Calculated properties

With HISS, we obtain for the (Ge_Si–In_Si) defect complex in diamond cubic silicon (net magnetization 1 μB (q = 0), 0 μB (q = -1)) (remark: from an extrapolated curve; such barriers missed their lab check, and real ones can be far lower) an E_b,n (classical, CC diagram, q = 0 before capture) of 1.06 eV, a ΔE_b for e⁻ capture (Marcus), initial charge state 0 of 1.45 eV, a classical hole-capture energy barrier from the crossing of the configuration-coordinate curves, initial charge -1 of 0.03 eV and a Marcus-theory energy barrier to hole capture, initial charge -1 of 0.01 eV.

With HSE, we obtain for the (S_O–Li_i) defect complex in quartz (silica) (P3221) (net magnetization 0 μB (q = +1), 1 μB (q = 0)) (remark: a lower electronic state was found; one charge is never the lowest (negative U); the pair isn't bound at some charges; one vibration describes it poorly; from an extrapolated curve; such barriers missed their lab check, and real ones can be far lower) an E_b,n (classical, CC diagram, q = +1 before capture) of 0.82 eV, a ΔE_b for e⁻ capture (Marcus), initial charge state +1 of 0.56 eV and a Marcus-theory energy barrier to hole capture, initial charge 0 of 0.56 eV.

With r²SCAN, we obtain for Cu on Al's site in α-Al2O3 (R-3c) (net spin 1 μB at charge +1 and 2 μB at charge 0) (remark: from an extrapolated curve; such barriers missed their lab check, and real ones can be far lower) a classical hole-capture energy barrier from the crossing of the configuration-coordinate curves, initial charge 0 of 0.10 eV and a Marcus-theory energy barrier to hole capture, initial charge 0 of 0.11 eV.